First-principles data

compound	symmetry	method	formation energy [eV per atom]	experimental value
titanium disulfide (TiS2)	#64	rev-vdW-DF2	-1.38	TiS2 (A (low-temperature solid), P-3m1): formation enthalpy -407.1 kJ/mol (298 K)